DFT results

PBEsol gives Al$_{C}^{×}$ (next to 6 Ti) in Ti$_{3}$WAl$_{2}$C$_{2}$ in P3m1 (relative to the pure elements, supercell of 32 atoms) an E$_{f}$ of 6.32 eV. SCAN+rVV10 gives H$_{i}^{×}$ in Mg$_{3}$Y$_{3}$CuGe$_{2}$ in P$\bar{6}$2m (relative to the pure elements, supercell of 27 atoms) (remark: doubtful: it includes the strain energy of another functional's geometry) an E$_{f}$ of -0.30 eV. r²SCAN+SOC predicts that a neutral P vacancy (next to 3 Pt) in La2PtPdP2 in P-6m2 (24-atom cell, from the pure elements) (remark: doubtful: it includes the strain energy of another functional's geometry) has an E$_{f}$ of 3.38 eV. HSE06 predicts that a neutral Ca vacancy (next to 2 Ba, 4 Ca and 6 Sr) in Ba2Sr3Ca4 in C2/m (36-atom cell, from the pure elements) (remark: doubtful: it includes the strain energy of another functional's geometry) has an E$_{f}$ of 0.93 eV. PBEsol predicts that V$_{Ru}^{×}$ in ZrRuAu$_{2}$ in P4/mmm (relative to the pure elements, supercell of 32 atoms) has an E$_{f}$ of 1.54 eV. rSCAN predicts that V$_{Ta}^{×}$ (next to 5 Pd and 9 Ta) in Ta$_{3}$Pd$_{2}$ in I4/mmm (25-atom simulation cell, Pd-rich chemical potentials) (remark: doubtful: it includes the strain energy of another functional's geometry) has an E$_{f}$ of 2.51 eV. HSE06 predicts that Ge$_{i}^{×}$ in ordered Sn$_{0.125}$Ge$_{0.875}$ in C2/m (32-atom simulation cell, Ge-rich chemical potentials) (remark: doubtful: it includes the strain energy of another functional's geometry) has an E$_{f}$ of 3.61 eV. HSE06 predicts that Ag$_{Mg}^{×}$ in MgAgZn$_{2}$Se$_{4}$ in I$\bar{4}$2m (relative to the pure elements, supercell of 32 atoms) (remark: doubtful: it includes the strain energy of another functional's geometry) has an E$_{f}$ of 2.81 eV. MACE-MPA-0 (machine-learned potential) predicts that V$_{Ba}^{×}$ in Ba$_{2}$CaBiO$_{6}$ in R$\bar{3}$ (relative to the pure elements, supercell of 30 atoms) has an E$_{f}$ of 9.00 eV. PET-OMat-S (machine-learned potential) predicts that V$_{Si}^{×}$ (site 4 of 10) in ordered Ge$_{0.5}$Si$_{6.5}$C in Cm (relative to the pure elements, supercell of 32 atoms) (remark: doubtful: a label or description may not fit the structure that was computed) has an E$_{f}$ of 1.51 eV. r²SCAN+rVV10 gives Vac$_{V}^{×}$ in TiAlV$_{2}$C$_{4}$ in P$\bar{1}$ (relative to the pure elements, supercell of 32 atoms) an E$_{f}$ of 7.22 eV. TM gives a neutral Y interstitial in Y3PtAl3Si2 in P-62m (27-atom cell, from the pure elements) (remark: doubtful: it includes the strain energy of another functional's geometry) an E$_{f}$ of 5.68 eV.